Simulation summary

According to r²SCAN, Hf₄Ga₂CN [#164] has a Re εr at 633 nm wavelength of 3.8 and an absorptive part ε2 of the complex permittivity for 633 nm light of 20.
According to r²SCAN, Hf2TaRu5B2 [P4/mbm] has a Re εr at 633 nm wavelength of 23 and an absorptive part ε2 of the complex permittivity for 633 nm light of 25.